1. SrPdO3 in P6322: SG4 minimum optical phonon frequency ω_min at the Γ point (imaginary modes negative) 46.00 1/cm, one-third of the trace of the high-frequency dielectric tensor 5.091, zero-frequency electronic refractive index (directional average) 2.256
2. Ti2CO in R3m: DFT (PBEsol) minimum optical phonon frequency ω_min at the Γ point (imaginary modes negative) 241.6 1/cm, ρ_ph(300 K) in the ab plane 24.25 μΩ·cm, e-ph resistivity at room temperature (I ∥ c) 58.28 μΩ·cm, electron-phonon coupling constant λ 0.171, electron mean free path at room temperature 11.04 nm
3. Zr2P2TeSe in Imm2: DFT (PBEsol) minimum optical phonon frequency ω_min at the Γ point (imaginary modes negative) 109.1 1/cm
4. V2AlC MAX phase in P63/mmc: hybrid DFT (HSE06) minimum optical phonon frequency ω_min at the Γ point (imaginary modes negative) 115.1 1/cm
5. Li2HgSnSeTe3 in Cm, +2.4% uniaxial strain along [010], other dimensions held: hybrid DFT (HSE06) minimum optical phonon frequency ω_min at the Γ point (imaginary modes negative) 36.43 1/cm
6. NbTaB2 in Pmc2_1: DFT (PBEsol) minimum optical phonon frequency ω_min at the Γ point (imaginary modes negative) 161.3 1/cm, electron-phonon coupling constant λ 0.197, electron mean free path at room temperature 17.32 nm
7. V3PtN in Pm-3m: hybrid DFT (HSE06) minimum optical phonon frequency ω_min at the Γ point (imaginary modes negative) 150.4 1/cm
8. AgAcPH in P4/nmm: DFT (PBEsol) minimum optical phonon frequency ω_min at the Γ point (imaginary modes negative) 74.92 1/cm
9. Ba2MgIn3 in Cm, under biaxial strain of +1.5% in the (001) plane: DFT (r2SCAN) minimum optical phonon frequency ω_min at the Γ point (imaginary modes negative) 55.82 1/cm
10. SrCuPb in I41md, on the lattice of SrCuGe: DFT (PBEsol) minimum optical phonon frequency ω_min at the Γ point (imaginary modes negative) 51.14 1/cm
11. Zn2PN3 in Cmc2_1, +1% axial strain in the [100] direction: DFT (r2SCAN) minimum optical phonon frequency ω_min at the Γ point (imaginary modes negative) 130.6 1/cm, one-third of the trace of the high-frequency dielectric tensor 5.026, zero-frequency electronic refractive index (directional average) 2.242
12. BaAuIn2Si in I4mm: PET-OMat-S (machine-learned potential) minimum optical phonon frequency ω_min at the Γ point (imaginary modes negative) 62.22 1/cm